Simulation summary

* Si in Fd-3m, in shear on (111) along [1-10], other stresses relaxed: r²SCAN Si–Si distance for the most elongated Si–Si neighbor pair under 0% shear strain 2.356 Å, Si–Si distance for the most elongated Si–Si neighbor pair under 1.4% shear strain 2.356 Å, Si–Si distance for the most elongated Si–Si neighbor pair under 3.5% shear strain 2.357 Å, Si–Si distance for the most elongated Si–Si neighbor pair under 7% shear strain 2.360 Å, Si–Si distance for the most elongated Si–Si neighbor pair under 10.5% shear strain 2.366 Å, Si–Si distance for the most elongated Si–Si neighbor pair under 14% shear strain 2.374 Å